First-principles data

Calculations on rhombohedral AlBiO3 (R3c) (gap: HSE06, wavelength: 589, thickness: 500) with an independent-particle absorption spectrum (r2SCAN+D4, shifted to HSE06's gap) yield a calculated absorption onset relative to the band gap of 0.01 eV, a variation of the optical absorption onset with polarisation of 0.00 eV, an α at λ = 589 nm of 0.00 per μm, a theoretical maximum solar cell efficiency for a film 500 nm thick of 0.0 %, a refractive index at 589 nm of 2.37 and a Δn(589 nm) of 0.059.
Calculations on YBiTe3 (P3m1) (gap: HSE06, wavelength: 589, thickness: 500) with an independent-particle absorption spectrum (r2SCAN, shifted to HSE06's gap) yield a calculated absorption onset relative to the band gap of 0.04 eV, a variation of the optical absorption onset with polarisation of 0.04 eV, an α at λ = 589 nm of 24.96 per μm and a theoretical maximum solar cell efficiency for a film 500 nm thick of 31.9 %.